DFT results

Within r2SCAN, of the electrons alone, at long wavelengths, Li2CdBr4 in Pmn21 is found to have a birefringence of 0.012 and a refractive index (RI) of 1.744.
Li2BeF4 (lithium tetrafluoroberyllate) in Cmcm was studied in r2SCAN, of the electrons alone, at long wavelengths, where its birefringence equals 0.004 and its refractive index (RI) equals 1.389. In experiments on Li2BeF4 (rhombohedral, R-3), the size of the birefringence is 0.006 and the refractive index is 1.3.
Cs2TiAs2 in Ibam was studied in r2SCAN, of the electrons alone, at long wavelengths, where its birefringence equals 1.679 and its refractive index (RI) equals 2.837.
Zn(OH)I in Cc was studied in r2SCAN, of the electrons alone, at long wavelengths, where its birefringence equals 0.158 and its refractive index (RI) equals 1.831.
Within r2SCAN, of the electrons alone, at long wavelengths, Cs2AsCl5 in I4mm is found to have a birefringence of 0.138 and a refractive index (RI) of 1.703.
Within r2SCAN, of the electrons alone, TlInSnTe4 in I222 is found to have a birefringence of 0.399 and a refractive index (RI) of 3.150.
Within r2SCAN, of the electrons alone, at long wavelengths, valentinite (antimony(III) oxide) is found to have a birefringence of 0.195 and a refractive index (RI) of 2.250. When it is measured, the size of the birefringence is 0.17 (valentinite, single crystal) and the refractive index is 2.35 (valentinite, at 589 nm, anisotropic crystal).
γ-barium metaphosphate was studied in r2SCAN, of the electrons alone, at long wavelengths, where its birefringence equals 0.021 and its refractive index (RI) equals 1.641. In the lab, BaP2O6 (amorphous) shows a refractive index of 1.585 (at 589.3 nm, melt-quenched glass, nominal batch composition).
Within r2SCAN, of the electrons alone, at long wavelengths, K2NiP2 in Cmcm is found to have a birefringence of 0.918 and a refractive index (RI) of 2.720.
Within r2SCAN, of the electrons alone, at long wavelengths, LaTe2O5Cl in P-1 is found to have a birefringence of 0.207 and a refractive index (RI) of 2.055.
Within r2SCAN, of the electrons alone, Ba2SrCl6 in I4/mmm is found to have a birefringence of 0.004 and a refractive index (RI) of 1.675.
NbO2(ClO2) in P21 was studied in r2SCAN, of the electrons alone, at long wavelengths, where its birefringence equals 0.566 and its refractive index (RI) equals 2.036.
Within r2SCAN, of the electrons alone, K3SbS4 in I-43m is found to have a birefringence of 0.000 and a refractive index (RI) of 1.951.
Within r2SCAN, of the electrons alone, NbS2Br2 in C2/m is found to have a birefringence of 0.473 and a refractive index (RI) of 2.336.
TlCuZnS2 in I-4m2 was studied in r2SCAN, of the electrons alone, where its birefringence equals 0.047 and its refractive index (RI) equals 2.900.
Bi2ZrO4Cl2 in P4/mmm was studied in r2SCAN, of the electrons alone, where its birefringence equals 0.423 and its refractive index (RI) equals 2.175.
Ba2LaN2Cl in Pc was studied in r2SCAN, of the electrons alone, at long wavelengths, where its birefringence equals 0.191 and its refractive index (RI) equals 2.399.
Within r2SCAN, of the electrons alone, at long wavelengths, SbSeBr (antimony selenobromide) in Pnma is found to have a birefringence of 0.710 and a refractive index (RI) of 2.859.
ScTeCl in Cccm was studied in r2SCAN, of the electrons alone, at long wavelengths, where its birefringence equals 0.681 and its refractive index (RI) equals 2.525.
Within r2SCAN, of the electrons alone, at long wavelengths, PdInGaTe4 in I-4 is found to have a birefringence of 0.037 and a refractive index (RI) of 3.430.
KNbSe2 in P-6m2 was studied in r2SCAN, of the electrons alone, at long wavelengths, where its birefringence equals 1.368 and its refractive index (RI) equals 3.368.
NbCO4 in Cmm2 was studied in r2SCAN, of the electrons alone, where its birefringence equals 0.182 and its refractive index (RI) equals 1.930.
Within r2SCAN, of the electrons alone, at long wavelengths, CsBrCl2 (caesium dichlorobromide) in R-3m is found to have a birefringence of 0.576 and a refractive index (RI) of 1.819.
Within r2SCAN, of the electrons alone, at long wavelengths, defect chalcopyrite cadmium indium selenide is found to have a birefringence of 0.012 and a refractive index (RI) of 2.592.